Computed values

Within DFT-r2SCAN, BaSrBiSbO6 (space group F-43m) is found to have a volume of 15.5 Å^3/atom.